{"formula": "copper(I) dicyanamide (CuC2N3)", "sg": "Pnma, orthorhombic", "case": "under an applied pressure of 12 GPa", "xc": "GGA-PBEsol", "atomic volume [Å³ per atom]": 9.5}